When ZrNb4N5 (Immm) is calculated with PET-MAD-S 1.6 (machine-learned potential) (remark: without LO-TO splitting), the top zone-centre optical mode is 564 cm⁻¹.
We ran PBE+D3(BJ)-ATM on rock-salt titanium nitride (remark: without LO-TO splitting) and found that its top zone-centre optical mode is 531 cm⁻¹.